DFT results

With r2SCAN+rVV10, we obtain for RbH2I2Br in Imm2, No. 44 a density of 3.22 g/cm³ and a cohesive energy of 2.25 eV/atom. With r2SCAN, we obtain for Cs3NaTiO4 in P2_13, No. 198 a density of 4.04 g/cm³, an energy above competing phases of 95 meV/atom and a cohesive energy of 4.28 eV/atom. Calculations on Ca2V2O7 in C2/m with r2SCAN yield a density of 3.02 g/cm³, an energy above competing phases of -47 meV/atom and a cohesive energy of 6.05 eV/atom. With r2SCAN+rVV10, we obtain for Ge4Te2IBr3 in R3m, No. 160 a density of 5.22 g/cm³, an energy above competing phases of 54 meV/atom and a cohesive energy of 2.99 eV/atom. Calculations on RbIBrCl in P2_1/m, No. 11 with r2SCAN+rVV10 yield a density of 3.74 g/cm³ and a cohesive energy of 2.43 eV/atom. With r2SCAN+rVV10, we obtain for Ge2SiO4(BO3) in P1, No. 1 a density of 3.18 g/cm³ and a cohesive energy of 5.76 eV/atom. With HSE06, we obtain for LiYSn in P6_3mc, No. 186 a density of 5.14 g/cm³. Calculations on GeAs in R3m, No. 160 with optB86b-vdW yield a density of 5.07 g/cm³, an energy above competing phases of 27 meV/atom and a states at Fermi level of 0.07 per eV per atom. Experiment gives GeAs (tetragonal high-pressure phase (distorted NaCl), quenched, I4mm) a density of 6.1 g/cm³ (X-ray density). Calculations on Li4PdPt in P6/mmm, No. 191 with optB86b-vdW yield a density of 6.71 g/cm³, an energy above competing phases of -3 meV/atom and a states at Fermi level of 0.26 per eV per atom. With r2SCAN+D4, we obtain for HfO(SO4) in Cmcm, No. 63 a density of 4.30 g/cm³. With r2SCAN, we obtain for Ruddlesden-Popper Sr2SnO4 in I4/mmm a density of 5.72 g/cm³, an energy above competing phases of 6 meV/atom and a cohesive energy of 5.24 eV/atom. Calculations on SbOF in P2_1/c, No. 14 with r2SCAN+D4 yield a density of 5.18 g/cm³ and an energy above competing phases of 44 meV/atom.